First-principles data

Compound; Space group; Case; Theory; Result; measured
platinum disulfide (PtS2); -; two-dimensional structure, in-plane εxx = εyy = +1.2%; PET-MAD-S 1.6+D3(BJ) (machine-learned potential); minimum optical phonon frequency ω_min at the Γ point (imaginary modes negative) 283.4 cm⁻¹; -
cubic NbMnCoAl intermetallic; F-43m, cubic; -; SevenNet-0 (machine-learned potential); minimum optical phonon frequency ω_min at the Γ point (imaginary modes negative) 152.3 cm⁻¹; -
monoclinic CaZrAl8 intermetallic; C2/m, monoclinic; -; PET-OMat-S (machine-learned potential); minimum optical phonon frequency ω_min at the Γ point (imaginary modes negative) 63.20 cm⁻¹; -
triclinic Sn2Ge5Si5; P1, triclinic; -; GFN1-xTB (tight binding); minimum optical phonon frequency ω_min at the Γ point (imaginary modes negative) 29.98 cm⁻¹; -
trigonal CdHgBe2Te4 (cadmium mercury beryllium telluride); P3m1, trigonal; -; PET-OMat-S (machine-learned potential); minimum optical phonon frequency ω_min at the Γ point (imaginary modes negative) 22.37 cm⁻¹; -
GaAs; -; sheet; PET-OMAD-S (machine-learned potential); minimum optical phonon frequency ω_min at the Γ point (imaginary modes negative) -82.43 cm⁻¹; -
KSc2TaO6; P4mm; -; MACE-MPA-0 (machine-learned potential); minimum optical phonon frequency ω_min at the Γ point (imaginary modes negative) -120.4 cm⁻¹; -
orthorhombic Zr2VIr3Si3 (zirconium vanadium iridium silicide); Amm2, orthorhombic; -; PET-OMat-S (machine-learned potential); minimum optical phonon frequency ω_min at the Γ point (imaginary modes negative) 56.75 cm⁻¹; -
rhombohedral Sn3Ge3N8; R3, rhombohedral; -; PET-OMat-S (machine-learned potential); minimum optical phonon frequency ω_min at the Γ point (imaginary modes negative) 90.89 cm⁻¹; -
L12 Al3Lu; Pm-3m, cubic; (001) in-plane biaxial strain of +1%; PBE; minimum optical phonon frequency ω_min at the Γ point (imaginary modes negative) 157.3 cm⁻¹; -
orthorhombic NbMo intermetallic; Cmmm, orthorhombic; applied [010]–[100] shear of +1.5%; PET-OMAD-S (machine-learned potential); minimum optical phonon frequency ω_min at the Γ point (imaginary modes negative) 176.2 cm⁻¹; -
trigonal Zn2CdSSe2; P3m1, trigonal; pressurized to 1.5 GPa; PBEsol; minimum optical phonon frequency ω_min at the Γ point (imaginary modes negative) 39.36 cm⁻¹; -
orthorhombic SiGe; Pmma, orthorhombic; (010) in-plane biaxial strain of -2%; Tersoff (force field); minimum optical phonon frequency ω_min at the Γ point (imaginary modes negative) 176.3 cm⁻¹; -
hexagonal AgAl intermetallic; P-6m2, hexagonal; -; PBE; minimum optical phonon frequency ω_min at the Γ point (imaginary modes negative) 122.8 cm⁻¹; -
CaF2; Pmc21; +1.12% shear strain between [100] and [010]; PBE; "minimum optical phonon frequency ω_min at the Γ point (imaginary modes negative) 92.54 cm⁻¹; mean high-frequency relative permittivity 2.240"; unstrained CaF2 (Fm-3m): electronic permittivity 2.06
monoclinic Hf3S4Se2; Cm, monoclinic; -; SevenNet-0+D3(BJ) (machine-learned potential); minimum optical phonon frequency ω_min at the Γ point (imaginary modes negative) 56.94 cm⁻¹; -
tetragonal Ag2K2SeTe; P4mm, tetragonal; [001] axis strained uniaxially by +0.8%; PBEsol; minimum optical phonon frequency ω_min at the Γ point (imaginary modes negative) 20.07 cm⁻¹; -
orthorhombic Ti4GaAl3 intermetallic; Cmmm, orthorhombic; -; PET-OMAD-S (machine-learned potential); minimum optical phonon frequency ω_min at the Γ point (imaginary modes negative) 144.6 cm⁻¹; -
orthorhombic TiWSi4 (titanium tungsten silicide); Amm2, orthorhombic; -; PET-MAD-S 1.6 (machine-learned potential); minimum optical phonon frequency ω_min at the Γ point (imaginary modes negative) 140.4 cm⁻¹; -
fluorite-type cobalt disilicide; -; (001) in-plane biaxial strain of -3%; r2SCAN; minimum optical phonon frequency ω_min at the Γ point (imaginary modes negative) 314.2 cm⁻¹; -
orthorhombic SnSiO4; Cmmm, orthorhombic; (001) in-plane biaxial strain of -1%; LDA; minimum optical phonon frequency ω_min at the Γ point (imaginary modes negative) 125.1 cm⁻¹; -
HfSiC2; Cm; -; PET-OMAD-S (machine-learned potential); minimum optical phonon frequency ω_min at the Γ point (imaginary modes negative) 55.43 cm⁻¹; -
rhombohedral InAlO3 (indium aluminum oxide); R3c, rhombohedral; at the lattice parameters of GaAlO3; r2SCAN; minimum optical phonon frequency ω_min at the Γ point (imaginary modes negative) 163.0 cm⁻¹; -
matlockite PbFCl; -; (001) in-plane biaxial strain of -0.75%; PBEsol; minimum optical phonon frequency ω_min at the Γ point (imaginary modes negative) 44.70 cm⁻¹; -